crystal	symmetry	case	functional	result
orthorhombic Ba$_{3}$PdZn$_{2}$	#62	-	r2SCAN	bulk modulus 15 GPa
hexagonal LiTaO$_{2}$	#194	point defect V$_{O}^{×}$, O-rich	r2SCAN	defect formation energy 6.0 eV
hexagonal Cu$_{3}$Sn (10$\bar{1}$0) surface	#194	-	r2SCAN	adsorption energy of H2O by r2SCAN -0.26 eV; adsorption energy of NH3 by r2SCAN -0.51 eV; adsorption energy of H2O less that of NH3 by r2SCAN 0.249 eV
trigonal Y$_{3}$HgSe$_{2}$	#164	-	r2SCAN+rVV10	energy of formation -1.6 eV/atom
Ba2NbO4	I4/mmm	-	r2SCAN	largest atomic moment 0.30 μB; magnetisation 0.00 T; size of the spin polarisation at Fermi level 0.00 %; lead of parallel spins over the best other order -9 meV per magnetic atom
tetragonal Zr$_{4}$PdSi	#124	-	r2SCAN	density 6.97 g/cm³; energy above competing phases 32 meV/atom; cohesive energy 5.88 eV/atom; states at Fermi level 0.64 per eV per atom
tetragonal AgCuCdSnSe$_{4}$	#82	-	HSE06	computed band gap 0.6 eV
hexagonal Pr$_{3}$TaO$_{4}$Br$_{6}$	#176	-	r2SCAN+rVV10	energy of formation -2.8 eV/atom
α-zinc pyrovanadate	#15	-	r2SCANh	energy of formation -2.3 eV/atom
La2Ni4AgGe3	P-4m2	-	r2SCAN	density 7.99 g/cm³; energy above competing phases 36 meV/atom; cohesive energy 4.64 eV/atom; states at Fermi level 0.69 per eV per atom
orthorhombic Cs$_{2}$WSe$_{4}$ (010) surface	#62	-	r2SCAN+rVV10	surface energy 0.2 J/m2
Li2InBi	Fm-3m	-	r2SCAN+rVV10	volume 22 Å³/atom